- Lu3Pt2NiBi3 (Imm2): PET-OMat-S+D3(BJ) (machine-learned potential) energy of formation -0.86 eV/atom
- Ru2FeSn (Fm-3m), (110) surface, 6.5 Å film: DFT (PBEsol) computed band gap 0.00 eV